Calculated properties

Q: What does r2SCAN+D3(BJ)-ATM give for ZnRu₄Hf₃ (R3̄m, #166) ((0001) plane strained biaxially by +3%)?
A: The V/N is 16 Å³ per atom.

Task: estimate the sX-LDA result for ordered GaTe₀.₅Se₀.₅ (P3m1, #156).
Answer: V/N 27 Å³ per atom